First-principles data

crystal & theory & remark & result \\
\hline
Sb-doped a-Ti$_{0.50}$Si$_{0.50}$/Si contact (sample 7, dopant on Si site 3 in plane 4, with 4 Si neighbors) & a tunnelling model on HSE06 + SOC & - & common logarithm of the specific contact resistance ρ$_{c}$ in Ω·cm² -9.46 \\
chemisorbed O on 1 ML Pd/Os(0001) & RPA (GPAW, free layers: 2, layers: 4) & - & adsorption energy of oxygen on increasing the coverage from 1/2 to 1 ML 0.91 eV \\
Σ19(116) Mo GB (variant 2) with C_i at site 1 & r2SCAN meta-GGA & - & GB segregation energy E$_{seg}$ per defect -1.50 eV; boundary energy γ 1.43 J/m2; grain-boundary free volume 0.303 Å; RA product 0.918 fΩ m² \\
C hopping along Si²⁺-O-Si⁴⁺ at a rough Si(001)/SiO2 interface (across 26: Si-O-Si 159°) & r2SCAN (CP2K, on a learned potential's structure) & - & formation energy referenced to the atom in crystalline Si 4.07 eV; total-energy change for the migration step 0.400 eV; migration barrier E$_{m}$ 0.4 eV \\
As migration along Si³⁺–O–Si⁴⁺ in a-SiO$_{2}$ with an O vacancy under -0.1% strain (across bridge 1, Si–O–Si angle 115°) & HSE06 (VASP, on relaxed structures, arrangements: 3, cutoff ev: 600, fock grid: Normal, force limit: 0.015) & - & formation energy referenced to the atom in crystalline Si 2.46 eV \\
arsenic impurity occupying germanium site 1 in plane 2, surrounded by 2 Ge and 2 Si, at an amorphous Ti$_{0.50}$(Si,Ge)0.50 contact on Si$_{0.5}$Ge$_{0.5}$ (sample 2) & r2SCAN meta-GGA & - & volume change on adding the dopant 2.64 Å3; residual energy following removal of the dopant impurity 0.00058 eV; magnitude of the residual volume change after removing the dopant 0.23 Å3 \\
O hopping along O-Si⁴⁺-O in amorphous SiO2, model D (around 60: Si-O-Si 127° and 130°) & r2SCAN (CP2K, relaxed) & - & migration barrier E$_{m}$ 1.94 eV \\
Se replacing Si in atomic plane 1 of the interface between amorphous Ti$_{0.50}$Si$_{0.50}$ and Si (site 5, coordinated to 3 Ti and 2 Si, wide sample 4) & HSE06 + SOC & - & ΔE$_{seg}$ (bulk reference) -2.12 eV; ΔΦ$_{Bn}$ -0.028 eV \\
Co Σ3(111) with N_Co at the tight GB site (4× cell) & r2SCAN (VASP, cutoff ev: 450, mesh ang: 32) & - & GB segregation energy E$_{seg}$ per defect 0.83 eV; boundary energy γ 0.78 J/m2 \\
Σ3(111) grain boundary in Cu, second form, with C for its roomy atom and its tight atom taken out, in a 5-fold cell & r2SCAN (CP2K, on a learned potential's structure, mesh ang: 28, transmission mesh ang: 130) & - & RA product 0.452 fΩ m² \\
O-covered Pt monolayer on Pt/Pd(111) under a strain of +4% & HSE06 (our DFT code, free layers: 2, k points: 12, layers: 4) & - & adsorption energy of oxygen on increasing the coverage from 1/2 to 1 ML 0.18 eV \\
oxygen chemisorbed on a one-atom-thick aluminum overlayer on the (110) face of tungsten at -3.2 percent strain & the mean of r2SCAN and BEEF-vdW & the structure didn't stay intact & adsorption energy of oxygen on increasing the coverage from 1/2 to 1 ML -4.75 eV; energy change on swapping the surface and subsurface layers under oxygen 1.0 eV atom⁻¹ \\